Calculated properties

crystal  space group  case  method  remark  result
Hf2ZrNbN3  R3m  (11-20)-oriented surface, 4.8 Å film  GGA-PBEsol  -  D(E) averaged from about 0.2 eV below to about 0.2 eV above E_F 0.691 states/eV per atom
In3BiS2SeTe3  Imm2  -  r²SCAN  doubtful: the cell and its end members may not have kept one structure  mixing energy relative to In4S2SeTe3 and Bi4S2SeTe3 in the Imm2 structure 2.818 meV per atom
SrSbS2I  P21/m  (010) surface, 10.5 Å film  GGA-PBEsol  -  average distance from each atom to its closest neighbor 2.692 Å; height difference between the highest and lowest nuclei in the film 8.460 Å; smallest interatomic separation 2.400 Å
MoRh2  Pnma  (001) surface, 16.4 Å film  r²SCAN  -  vacuum work function 4.27 eV
CuP2BiSe6  R-3  sheet, 1 layer  HSE06+D3  -  cleavage energy E_cl 0.23 J/m^2
Y6Ge2Se3S  P-1  neutral vacant Y site (next to 1 Ge, 2 S and 3 Se), 36-atom cell  r²SCAN  -  average nearest-neighbor outward relaxation at the defect site 0.060 Å; maximum host-atom displacement Δr_max 0.136 Å
RhCo3Sb12  R-3  neutral antisite Co on the Sb sublattice (next to 2 Co), 32-atom cell  r²SCAN  -  net magnetic moment of the simulation cell (spin only) 2 μB; max. atomic spin moment m_s 2.082 μB
Ba2Sr2Ca3  P-1  (001)-oriented surface, 17.4 Å film  SOGGA  doubtful: it includes the strain energy of another functional's geometry  E_surf 0.50 J/m^2
BaNiO2  Cmcm  -  HSEsol  -  theoretical largest energy gap near the Fermi level 2.601 eV; theoretical electronic gap between occupied and empty levels 2.601 eV
Sn5O6  P2_1/c  -  r2SCAN+rVV10  -  unit-cell parameter a 13.54 Å; unit-cell edge length b 4.845 Å; unit cell dimension c 5.772 Å; β (conventional cell) 91.94 deg
Sc4AuGa3  P4/mmm  -  r²SCAN  -  unit-cell parameter a 3.365 Å; unit cell dimension c 13.35 Å; calculated density 6.438 g/cm3; average distance from each atom to its closest neighbor 2.902 Å; smallest interatomic separation 2.894 Å
Cs5CuBi2  R-3m  (11-20)-oriented surface, 12.9 Å film  HSE  -  E_surf 0.19 J/m^2
Co3Ni4  I4/mmm  Zn substituting for Co (next to 4 Co and 8 Ni), 6.67% Zn  r²SCAN  -  D(E) averaged from about 0.4 eV below to about 0.4 eV above E_F 0.945 states/eV per atom; spin polarization near the Fermi level -70.05 %; net magnetic moment of the simulation cell (spin only) 39.8 μB; max. atomic spin moment m_s 1.992 μB
FePd2Cu  P4/mmm  (110)-oriented surface, 5.8 Å film  r²SCAN  -  E_surf 1.78 J/m^2
Pd2Ni  Immm  -  r²SCAN  -  unit-cell parameter a 2.730 Å; unit-cell edge length b 3.631 Å; unit cell dimension c 8.282 Å; calculated density 10.99 g/cm3; average distance from each atom to its closest neighbor 2.629 Å; smallest interatomic separation 2.629 Å
NpS  Fm-3m  (110) surface, 9.6 Å film  LDA  -  magnetic moment 1.99 μ_B/atom
NaBa3Ru2O9  P63/mmc  Mn substituting for Ru, 1 in 4  r2SCAN+rVV10  not the ground state  net magnetic moment of the simulation cell (spin only) 9 μB; max. atomic spin moment m_s 2.051 μB
V2MoCr  P4/mmm  -  r²SCAN  -  D(E) averaged from about 0.2 eV below to about 0.2 eV above E_F 0.822 states/eV per atom; mean carrier speed at the Fermi energy 4.931 10⁵ m/s
Bi2SSe2  Pnma  (001) surface, 11.5 Å film  HISS  -  theoretical band gap 2.02 eV
ZrMoSi4C6  Pmm2  Hf substitutional on Zr, 1 in 4  LDA  -  D(E) averaged from about 0.4 eV below to about 0.4 eV above E_F 0.195 states/eV per atom
Ca2Pt3NiGe4  P-4m2  neutral vacant Ge site (site 2 of 3), 30-atom cell  HSE  -  D(E) averaged from about 0.4 eV below to about 0.4 eV above E_F 0.428 states/eV per atom
Pd2NiAu  R-3m  (10-10)-oriented surface, 6.4 Å film  HSE  -  magnetic moment 0.43 μ_B/atom
AlIrCo4  F-43m  -  GGA-PBEsol  -  D(E) averaged from about 0.4 eV below to about 0.4 eV above E_F 1.233 states/eV per atom; spin polarization near the Fermi level -58.78 %; max. atomic spin moment m_s 1.547 μB
YBiO3  R3c  Si substitutional on Bi, 1 in 6  r²SCAN  -  substitution energy -0.56 eV